an isolated pair of neutral Y and Rh atoms, lowest electronic state found, head-on collision, by centre-of-mass energy by scalar-relativistic r2SCAN (remark: not checked against measurements) -> minimum approach distance at an energy of 1 eV 1.651 angstrom, minimum approach distance at an energy of 3 eV 1.606 angstrom, minimum approach distance at an energy of 10 eV 1.499 angstrom, minimum approach distance at an energy of 30 eV 1.339 angstrom, minimum approach distance at an energy of 100 eV 1.117 angstrom, minimum approach distance at an energy of 300 eV 0.905 angstrom
an isolated pair of neutral H and Ru atoms, lowest electronic state found, head-on collision, by centre-of-mass energy by scalar-relativistic PBE0 (remark: not checked against measurements) -> minimum approach distance at an energy of 1 eV 1.111 angstrom, minimum approach distance at an energy of 3 eV 1.037 angstrom, minimum approach distance at an energy of 10 eV 0.891 angstrom, minimum approach distance at an energy of 30 eV 0.713 angstrom, minimum approach distance at an energy of 100 eV 0.512 angstrom, minimum approach distance at an energy of 300 eV 0.3423 angstrom